am-Ga2O3, Ga atom (bonded to 4 O; to 5 O without the defect; 3.41 Å from the defect) at interstitial H (charge -1; as H on metal; nearest metals Ga at 1.6 Å, Ga at 1.9 Å, Ga at 2.9 Å, Ga at 3.0 Å and Ga at 3.4 Å) by r²SCAN (remark: such values missed their lab check; a learned potential made the glass; usually not the lowest form at this charge; includes a lasting rearrangement of the glass) → C_Q (e²qQ/h) of ⁷¹Ga 17.0 MHz, quadrupole asymmetry parameter η 0.48
a-InGaO (In:Ga = 1:5), Ga atom (bonded to 4 O; 2.70 Å from the defect) at an O vacancy (charge +2; the missing O was bonded to 4 Ga; nearest metals Ga at 2.1 Å, Ga at 2.3 Å, Ga at 2.4 Å, Ga at 2.7 Å and Ga at 3.1 Å) by LAK on r²SCAN geometries (remark: such values missed their lab check; a learned potential made the glass; includes a lasting rearrangement of the glass) → C_Q (e²qQ/h) of ⁷¹Ga -15.0 MHz